We ran r2SCAN on MgNb6O16 (Cm, no. 8) and found that its G is 85 GPa and its Young's modulus (Y) is 219 GPa.
When Cs6Rb2AuTl6In5 (R-3c, no. 167) is calculated with r²SCAN+rVV10, the net spin moment is 0.00 μ_B/atom.
When BaAu2Ge2 (I4/mmm) is calculated with anisotropic Eliashberg theory in r²SCAN, the anisotropic Eliashberg Tc (r2SCAN) is 2.2 K.
We ran r²SCAN+rVV10 on Li2Cu8B19C22N19I10 (P1) and found that its calculated density is 3.76 g cm⁻³, its ΔE vs. competing phases is 44 meV per atom and its energy of cohesion is 6.12 eV atom⁻¹.
When Mg2Ti3O8 (P4332) is calculated with PBE0, the calculated smallest direct band-gap energy Eg,dir is 6.10 eV, the calculated density is 3.57 g cm⁻³ and the ΔE vs. competing phases is 31 meV per atom.
When Bi2CdTe4 (R-3m, no. 166) is calculated with r²SCAN+rVV10, the wavenumber of the softest optical phonon is 28 1/cm and the highest zone-centre phonon wavenumber with the longitudinal-optical (LO) correction is 146 1/cm.
We ran r²SCAN+U on Pt2TiO6 (Pnnm, no. 58) and found that its calculated density is 9.23 g cm⁻³ and its ΔE vs. competing phases is 11 meV per atom.
When Ti6W3Hg (R3m, no. 160) is calculated with r²SCAN+rVV10, the G is 55 GPa and the Young's modulus (Y) is 150 GPa.
We ran r²SCAN+D4 on Cu4Zn3As2 (001) (I4/mmm, no. 139) and found that its surface energy σ is 0.25 J/m^2.
We ran r²SCAN+rVV10 on α-perfluoromethane (110) and found that its surface energy σ is 0.10 J/m^2.
When Na4Ga3Ge3O12Cl sodalite is calculated with HSE06, the calculated band gap is 5.46 eV.
We ran r2SCAN on Cr4C3N (Fmm2, no. 42) and found that its heat of formation is -0.11 eV atom⁻¹.